Simulation summary

When the gas-phase ion-pair formation e⁻ + Mg(NHMe)2 → Mg(NHMe)⁻ + NHMe⁺ (rearranged) + e⁻ is calculated with CCSD(T)//ωB97X-D3(BJ) (remark: not checked against measurements), the thermochemical threshold energy at 0 K is 8.08 eV.
When the polar Pca2₁ phase of ZrO2 with 3.12 cat.% Ge (σ = 0, Zr31GeO64 SQS (one configuration), homogeneous P reversal through P4_2/nmc) is calculated with r2SCAN+rVV10 (remark: not checked against measurements), the switching barrier is 21.9 meV per formula unit, the energy of the reversed state relative to the start, with the dopants left in place is 0.1 meV per formula unit and the spontaneous polarization (half the charge switched along c) is 48.9 μC/cm².
We ran r2SCAN+rVV10 on the reaction Si2H6 → SiH2(SiH3)* + H* on bare Si0.5Ge0.5(100), with buckled dimers (p(2×2)) (1.22 nm² cell) (remark: one random arrangement of the alloy) and found that its length of the new Si-Ge bond in the product is 2.39 Å and its length of the new H-Si bond in the product is 1.50 Å.
When the gas-phase ion-pair formation e⁻ + MoO2Cl2(py) → MoO2Cl2⁻ + pyridine⁺ + e⁻ (py: pyridine) is calculated with r2SCAN-D4//ωB97X-D3(BJ) (remark: not checked against measurements), the thermochemical threshold energy at 0 K is 7.20 eV.
When the band of the bend of SiH bonded to Ge and two Si (2 modes per cell) at the reacting site after the step SiH4(g) → SiH3* + H* (at the two atoms of one dimer (bare Si and bare Ge)) on otherwise H-covered Si(001)-2×1 (2.4 nm² cell) is calculated with GGA-PBEsol (remark: the product may have lower forms), the harmonic wavenumber (intensity-weighted mean) is 585 cm-1.
We ran RPBE//rev-vdW-DF2 on decomposition of adsorbed CHOH to adsorbed CH and adsorbed OH on the Ru(0001) surface and found that its activation barrier from the adsorbed reactant is 0.34 eV.
When an O atom (in C6H21HfN3O4Ta; bonded to Ta and Hf) of the adsorbed product of the step Ta-O-H* + Hf(NMe2)4 → Ta-O-Hf(NMe2)3* + HNMe2 (earlier: TaCl5 binds at O-H and loses Cl as HCl, then H2O replaces the grafted group's Cl with OH, releasing HCl (four times)) on α-cristobalite SiO2(101) with 4.9 single silanols per nm² (coverage 0.61 per nm²) is calculated with r2SCAN on r2SCAN+rVV10 geometries (remark: the product may have lower forms), the Bader charge of O (ground state) is -1.18 e, the Bader charge of O (with the core hole, counting its charge) is -0.70 e and the adsorbate's gain of Bader electrons with the core hole (which overstates the charge transfer) is 0.16.
When an O atom (in O2; bonded to O, and to 2 Rh of the surface) of reacted O3 (split into O (on Rh) and O2 (on Rh)) on adsorbate-free Rh (111) facet (surface coverage 1.01 nm⁻²) is calculated with PBEsol ΔSCF on r2SCAN+rVV10 geometries (remark: other products may be lower), the core-level O 1s binding energy (from the Fermi level, calibrated to one measured line) is 531.64 eV.
We ran HSE06 on r2SCAN+rVV10 geometries on wurtzite Al0.67Sc0.33N with La on 8.33% of the cation sites ((0001) film at -1% biaxial strain, one quasi-random Al28Sc16La4N48 cell) (remark: this method missed its lab check) and found that its calculated band gap (counting any defect levels) is 3.84 eV.
We ran ωB97M-V//ωB97X-D3(BJ) on the dipolar dissociation (DD) channel e⁻ + IrO2(OH)2 → O⁻ + [IrO(OH)2]⁺ + e⁻ (gas phase) (remark: not checked against measurements) and found that its thermochemical threshold energy at 0 K is 10.80 eV.
We ran r²SCAN on an Si2=N• dangling bond near the Si2N2O/Si(001) interface (4.6 Å into the amorphous Si2N2O from interface 1, total charge 0, reaction: N• + H2 → N-H + H) (remark: one path at one site in one model; not checked against measurements) and found that its reverse barrier is 0.43 eV.
When an isolated pair of neutral F and Ar atoms (lowest electronic state found, positive if the Ar end is positive) is calculated with scalar-relativistic r2SCAN, the dipole moment (0.1 Å apart) is 3.11 D, the dipole moment (0.125 Å apart) is 2.45 D, the dipole moment (0.15 Å apart) is 2.01 D, the dipole moment (0.2 Å apart) is 1.46 D, the dipole moment (0.25 Å apart) is 1.18 D and the dipole moment (0.3 Å apart) is 0.93 D.
We ran PBE0-D3(BJ)/SMD//B3LYP-D4 on Si-O scission by HF with HOAc (aqueous, SiO2 modeled as the cluster Si(OSiH3)F2-OSiH3) (3 extra explicit H2O, [preassociated etchant] = 1 M, associative mechanism) (remark: this method missed its lab check) and found that its Gibbs energy barrier at 25 °C (largest rise from the reactants or any minimum reached first) is 45.0 kJ/mol and its log10 of the Eyring rate per bond in s⁻¹ (25 °C, 1 mol/L of preassociated etchant) is 4.9.
We ran r2SCAN+rVV10 on w-AlN:Y with Y at 8.33% of cation sites ((0001)-oriented film at +1% biaxial strain, single Al44Y4N48 special quasirandom structure, monodomain) (remark: not checked against measurements) and found that its elastic constant C11 is 344 GPa, its elastic constant C12 is 130 GPa, its elastic constant C13 is 113 GPa, its elastic constant C33 is 306 GPa and its elastic constant C44 is 114 GPa.
When a vacancy on the O sublattice of rhombohedral ZnInGaO4 (R3m) (RTA at 300 K, 1×10²⁰ cm⁻³ neutral defects on Zn1In3-coordinated oxygen sites of the ordered structure) is calculated with r2SCAN + T-matrix and Boltzmann transport (remark: this method missed its lab check; the real, disordered material conducts heat much less well; a lower structure may have been missed; this charge state may not be the stable one), the phonon frequency (below which 50% of the heat is carried) is 1.3 THz and the phonon mean free path (below which 50% of the heat is carried) is 170 nm.
We ran r²SCAN on wurtzite GaN with Y on 16.7% of the cation sites ((0001) film at +3% biaxial strain, one quasi-random Ga40Y8N48 cell, single domain) (remark: not checked against measurements) and found that its elastic constant C11 is 250 GPa, its elastic constant C12 is 98 GPa, its elastic constant C13 is 95 GPa, its elastic constant C33 is 245 GPa and its elastic constant C44 is 86 GPa.